Formula & Case & Functional & Remark & net Mo growth per cycle at 100 °C [atoms/nm²] & net Mo growth per cycle at 200 °C [atoms/nm²] \\
\hline
thermal ALD of Mo on Mo(110) from MoCp(CO)2(NO), then O2, then H2 & doses: 10 Pa for 2 s then 100 Pa for 10 s then 100 Pa for 10 s, with 5 s purges & a mean-field microkinetic model on optB88-vdW//rev-vdW-DF2 (worse than guessing on published processes) & this model missed its lab check; the model has no sink for the precursor's carbon, so any that stays limits growth; saturation is unsure, as dense layers rebuild the surface; no growth of Mo, with solid MoO2 favoured; that may be false, as this functional puts deposition too far uphill & 0.00 & 0.00 \\